Calculated properties

compound, space group, case, functional, remark, result
(001) tetragonal Bi2Pb2Ni surface, No. 100, slab: large, r2SCAN, -, ΔE_H* (r2SCAN) 0.35 eV
(001) tetragonal PdCoFe5V surface, No. 123, slab: large, r2SCAN, -, ΔE_H* (r2SCAN) -0.56 eV; ΔE_N* (r2SCAN) -1.52 eV; r²SCAN adsorption energy difference ΔE_H* − ΔE_N* 0.96 eV
(001) tetragonal GaZn2Au3Ni2 surface, No. 129, -, r2SCAN, -, ΔE_H* (r2SCAN) 0.26 eV; ΔE_O* (r2SCAN) 1.85 eV; r²SCAN adsorption energy difference ΔE_H* − ΔE_O* -1.59 eV
(31-2) monoclinic Ti3FeMg2N6 surface, No. 10, -, r2SCAN, -, ΔE_H* (r2SCAN) -0.44 eV; ΔE_ads(OH) at the r²SCAN level -0.76 eV; E_ads(H) − E_ads(OH) (r²SCAN) 0.31 eV
Ti2CN, R-3m, "(10-14) surface, slab: large", r2SCAN, -, ΔE_H* (r2SCAN) 0.09 eV; ΔE_S* (r2SCAN) -0.93 eV; r²SCAN adsorption energy difference ΔE_H* − ΔE_S* 1.02 eV
(001) tetragonal W2Ta5C5 surface, No. 139, slab: large, r2SCAN, -, ΔE_H* (r2SCAN) -0.42 eV
(01-11) trigonal In3AuNi surface, No. 156, slab: large, r2SCAN, -, ΔE_H* (r2SCAN) -0.13 eV; ΔE_ads(CO) at the r²SCAN level -1.64 eV; E_ads(H) − E_ads(CO) (r²SCAN) 1.51 eV
orthorhombic NbTi3C4, No. 65, -, r2SCAN, −0.41 eV on another face, ΔE_H* (r2SCAN) -0.16 eV
(100) monoclinic Bi2Ba8O11 surface, No. 14, -, r2SCAN, -, ΔE_H* (r2SCAN) 0.34 eV
(110) orthorhombic Pd2B surface, No. 58, slab: large, r2SCAN, -, ΔE_H* (r2SCAN) -0.36 eV; ΔE_S* (r2SCAN) -0.98 eV; r²SCAN adsorption energy difference ΔE_H* − ΔE_S* 0.62 eV
(111) orthorhombic Bi2Ti surface, No. 70, slab: large, r2SCAN, -, ΔE_H* (r2SCAN) -0.31 eV; ΔE_N* (r2SCAN) -0.50 eV; r²SCAN adsorption energy difference ΔE_H* − ΔE_N* 0.19 eV
Ni5Cd2GeB2, P4/mbm, "(110) surface, slab: large", r2SCAN, -, ΔE_H* (r2SCAN) -0.26 eV; ΔE_ads(CO) at the r²SCAN level -1.25 eV; E_ads(H) − E_ads(CO) (r²SCAN) 0.99 eV
low-temperature phase MnBi, P63/mmc, "(10-12) surface, slab: large", r2SCAN, -, ΔE_H* (r2SCAN) 0.22 eV; ΔE_ads(CO) at the r²SCAN level -0.58 eV; E_ads(H) − E_ads(CO) (r²SCAN) 0.80 eV
(10-14) rhombohedral TaScC2 surface, No. 166, slab: large, r2SCAN, -, ΔE_H* (r2SCAN) -0.75 eV; ΔE_Cl* (r2SCAN) -0.83 eV; r²SCAN adsorption energy difference ΔE_H* − ΔE_Cl* 0.07 eV
(010) MnP-type cobalt arsenide surface, -, slab: large, r2SCAN, -, ΔE_H* (r2SCAN) -0.18 eV; ΔE_S* (r2SCAN) -0.96 eV; r²SCAN adsorption energy difference ΔE_H* − ΔE_S* 0.79 eV
(010) monoclinic Sn24Pb2Cu27Sb4 surface, No. 12, slab: large, r2SCAN, -, ΔE_H* (r2SCAN) -0.32 eV